Crystal & Space group & Theory & ΔH$_{f}$ [eV/atom] \\
\hline
intermetallic Ir$_{2}$Zn & #8 & DFT (r2SCAN) & -0.12 \\
Yb4As3 & I-43d & DFT (r2SCAN) & -1.51 \\
titanium molybdenum silicide (Ti$_{3}$Mo$_{2}$Si$_{3}$) & #38 & DFT (r2SCAN) & -0.62 \\
intermetallic Ca$_{3}$Pd$_{12}$Bi & #123 & DFT (r2SCAN) & -0.46 \\
rubidium cerium aluminum sulfide (RbCeAlS$_{4}$) & #11 & r2SCAN+rVV10 & -1.70 \\
MgO$_{6}$Rb$_{2}$Te$_{2}$ & #166 & DFT (r2SCAN) & -1.72 \\
strontium silver aluminum germanide (Sr$_{2}$AgAl$_{3}$Ge$_{4}$) & #115 & DFT (r2SCAN) & -0.36 \\
cubic TbFe4P12 & Im-3, #204 & DFT (r2SCAN) & -0.54 \\